hexagonal Hf3Cu4Si2(10-10) surface (P-62m, #189), 10.8 Å film / HSE / work function 3.41 eV
orthorhombic Pd5Zn2Si (Pbam, #55) / HSE / computed band gap 0.00 eV
tetragonal Sr2OPo(001) surface (P4/nmm, #129), 9.5 Å film / rev-vdW-DF2 (remark: doubtful: it includes the strain energy of another functional's geometry) / surface energy 0.34 J/m2
orthorhombic Pt4Zn3Al (Fmmm, #69) / HSE / volume 14.3 Å³/atom
Pt2ZnGe2, slab cut parallel to the (11-20) plane, about 9 Å thick (on the ordered crystal's own axes) / HSE / work function 4.50 eV
monoclinic FeCo6NiPd (Cm, #8) / r²SCAN / volume 11.4 Å³/atom
trigonal Li2UN2(11-20) surface (P-3m1, #164), 5.2 Å film / GGA-PBEsol / work function 3.01 eV
Zn2SeTe (I-42d), Bi substituting for Te, 1 in 8 / r²SCAN / lattice constant a 5.868 Å / lattice constant c 11.91 Å / mean distance from the doped site to its 4 nearest neighbours 2.674 Å / change in volume per atom 0.457 %